First-principles data

Calculations on the boron interstitial in tungsten disilicide (#139) with PBEsol (remark: not checked against measurements; may not be converged with the cell's size) yield a formation energy relative to that of B's most stable site (extreme Si-rich limit, where a native defect costs no energy) of 0.68 eV.